Calculated properties

| Compound | Symmetry | Functional | Result |
|---|---|---|---|
| PtCo8RhNi | Cm | PBEsol+DMFT | maximum PM-phase persistent d-shell moment 1.012 μ_B; maximum instantaneous local moment of a d shell 1.701 μ_B; effective mass enhancement 2.504 |
| Sr2Ba2Se3Te | I4/mmm | r²SCAN | K0 38 GPa |